Calculated properties

MgZnSe2 in P-4m2 by rev-vdW-DF2 -> energy of mixing from ZnSe and MgSe in the F-43m structure 18.38 meV/atom